First-principles data

Crystal, Space group, System, Method, Third-order anharmonic force in classically sampled thermal configurations as a percent of the harmonic force, Percentage contribution of four-phonon processes to the scattering of heat-carrying phonons, Coherence contribution to lattice thermal conductivity in percent
rhombohedral PbMgF6, "R-3, #148", 300 K, r2SCAN meta-GGA, 20, 11, 6
Cu2BeGeS4, I-42m, at 600 K, r2SCAN meta-GGA, 26, 21, 6
RbBaPS4, Pnma, at 300 K, r2SCAN+rVV10, 19, 26, 37
rhombohedral LaZnSbS, "R-3m, #166", 300 K, r2SCAN+rVV10, 22, 8, 4